Simulation summary

r²SCAN on r²SCAN+rVV10 geometries predicts that reacted MoF6 (split into F5MoO (with O from the slab, with no bond to the surface) and F (on Al)) on Al2O3 (amorphous, 7.2 surface OH per nm²) (coverage 0.90 per nm²) (remark: one small patch, and a learned potential made the glass; the surface is metastable, as it has a lower form; includes a rearrangement of the slab; other products may be lower) has a shift of the vacuum level by the adsorbate (relative to the adsorbate-free surface) of 0.66 eV. r²SCAN on r²SCAN+rVV10 geometries predicts that the adsorbed product of the step O-H* + O-SiH2I* → (O)2SiH2* + HI (earlier: SiH2I2 binds at O-H and loses I as HI) on SiO2 (amorphous, 4.1 surface OH per nm²) (coverage 0.69 per nm²) (remark: one small patch, and a learned potential made the glass; the surface is metastable, as it has a lower form; the product may have lower forms) has a shift of the vacuum level by the adsorbate (relative to the adsorbate-free surface) of 0.02 eV.